crystal, symmetry, theory, result
AgSc(SeO4)2, "C2/m, monoclinic", r2SCAN, B/G ratio 1.87; longitudinal wave speed cL 3.94 km/s; vt 2.20 km/s; Debye velocity 2.45 km/s; θ_Debye 298 K; lower limit of lattice thermal conductivity 0.77 W/(m·K)
Cu2MgO4, "R3m, rhombohedral", r2SCAN, atomic volume 10.1 Å3/atom
Cs4IrO4, C2/m, r2SCAN, stiffness coefficient c46 -0.8 GPa
W2NI8, "P-1, triclinic", r2SCAN+U+rVV10, magnitude of ms(W) with SOC 0.62 Bohr magnetons; magnitude of ms(N) with SOC 0.39 Bohr magnetons; total spin magnetization with SOC 1.35 μB per formula unit